crystal; symmetry; case; functional; shear modulus G [GPa]; Young modulus [GPa]
Sr4Ru2TeO12; C2/m; -; r²SCAN; 54; 140
La6FeRu; P21/m; -; r²SCAN; 14; 37
Ni23P6; Fm-3m; -; PBEsol; 62; 171
ReIrB2; P-6m2; NM calculation; r²SCAN; 173; 445
Pb3Ru2O8; C2; -; r²SCAN; 58; 145
Cr2Se2S; P-1; -; r²SCAN+rVV10; 50; 121
Y5ThCo3C6; Imm2; -; r²SCAN; 65; 166
Mn3Te4; P-43m; -; r²SCAN; 6; 16
ordered NiSb0.25As0.75; P-6m2; -; r²SCAN; 52; 139
Na5RuO4; C2/m; -; r²SCAN; 28; 73
LiSc2O2N; P-3m1; -; r²SCAN+rVV10; 90; 222
Cr5S8; C2/m; -; r²SCAN; 45; 112
Na7VO6; P213; -; r²SCAN; 23; 60
MgZn4VO6; C2/m; -; r²SCAN+U; 82; 215
SmMnAlGe; Cmcm; -; r²SCAN; 56; 136
K5BaNb6O18; Immm; -; r²SCAN; 121; 300
Fr2Nd2MgCdPo6; Amm2; -; r²SCAN+rVV10; 12; 30
CoN2; Pa-3; -; PBEsol; 143; 366
Rb3Y2(AsO4)3; C2/c; -; r²SCAN; 35; 88
Ni5H4; R-3m; -; r²SCAN; 76; 205
K2Ba4Hf4RuOsO18; P2/m; -; r²SCAN; 107; 266
CuMn2WO6; P1; -; r²SCAN+U+rVV10; 45.7; 122
Be4Co3Al5O16; Pm; -; r²SCAN+U; 165; 403
TiGeO3; R-3; -; r²SCAN; 24; 58
MoMnC; P4/mmm; -; r²SCAN; 104; 269
Zr2SnSe5; Cm; -; r²SCAN+rVV10; 18; 44
Mn5N; P-6m2; -; PBEsol; 156; 403
Ba3B19O7; Pmn21; -; r²SCAN; 129; 301
Fe3V2O8; P-1; -; r²SCAN+U; 81; 213
YZr5O9Se2F; Pmm2; -; r²SCAN; 53; 130
BaIrO4; P1; -; r²SCAN; 39; 102
Sr3Sc2Si3O12; Ia-3d; -; r²SCAN; 79; 200